Computed values

## AB-type thermal ALD of Ni on the Ni(111) surface with A = NiCl2 and B = AlH3(N(CH3)3), doses: 10 Pa for 2 s then 100 Pa for 10 s, with 5 s purges
a mean-field microkinetic model on optB88-vdW//rev-vdW-DF2 (worse than guessing on published processes) results
remark: this model missed its lab check; growth may be false or begin too cold, as the functionals may put it too far downhill; some by-products' volatility is assumed; no growth of Ni, with solid C favoured; the co-reactant alone keeps depositing its own metal
net GPC (Ni, 100 °C): 0.0070 atoms/nm²